formula; case; theory; remark; result
amorphous SiO₂ with 4.1×10¹⁴ OH/cm²; reaction O-H* + LaCp3 → O-La(C5H5)2* + CpH (LaCp3 = tris(cyclopentadienyl)lanthanum), 1.45 nm² surface unit cell; rev-vdW-DF2//r²SCAN+rVV10; "r2SCAN+rVV10 missed its lab check on barriers; one patch of a glass that a learned potential made; the slab has a lower form"; "activation barrier from the adsorbed state 0.67 eV; transition-state energy referenced to the reactants at infinite separation -0.73 eV"
(110) surface of silicon with every outermost atom terminated by a single fluorine atom; "etch step (*Si)SiF3 + HF(g) → *SiH + SiF4(g) (HF breaking the last Si-Si back bond; once the site has reacted with 2 F2), 1.25 nm² supercell"; HSE06-D3(BJ)//r²SCAN+rVV10; "r2SCAN+rVV10 missed its lab check on barriers; a higher saddle may lie on the way; a lower path may exist"; "activation energy from the adsorbed state 1.91 eV; ΔE‡ measured from the separated reactants 1.73 eV; largest forward energy span between any two states of the reaction profile, including desorption 1.91 eV"